DFT results

bare AlN (10-10) substrate, surface Al atom (bonded to 3 N, and to F of the adsorbate; 0.1 Å above the adsorbate-free surface's top heavy atom; one of 3 alike) beside reacted hexafluorobutadiene (split into 3 × F (on Al) and C4F3 (on Al and N)), adsorbed at an areal density of 1.08/nm² | r²SCAN on r²SCAN+rVV10 geometries (remark: other products may be lower) | Bader effective charge of aluminum in the ground state 2.44 e | q_Bader(Al) with the core hole (hole charge included) 2.78 e | initial-state Al 2p3/2 CLS range over like atoms (max − min) 0.08 eV
α-Al2O3 in R-3c, F on O's site next to Y on Al's site, charge -1, atom: Al with 1 F at 1.72 Å and 5 O at 1.85 to 1.97 Å, 1.7 Å from the defect | DFT (r2SCAN) | ground-state partial charge on aluminum from Bader analysis 2.50 e | Δq_Bader(Al) relative to the pristine bulk -0.01 e